Simulation summary

With r2SCAN, we obtain for MoCr3B4 (Imm2, #44) a largest local spin moment inside an integration sphere of 1.18 μB.

Calculations on MnGe3Br8 (R-3m) with r2SCAN+U+rVV10 yield a spacing between the uppermost valence band and the next one of like spin of 0.00 eV.